Calculations on a (010)-oriented brookite titanium(IV) oxide surface [Pbca] (13.9 Å film) with LDA yield an ionization potential of 8.07 eV. As measured, TiO2 (anatase, I41/amd) has an ionisation energy of 7.3 eV (valence band maximum relative to vacuum).
With LDA, we obtain for a sheet of BiAsSeTe2 (remark: doubtful) an ionization potential of 5.54 eV.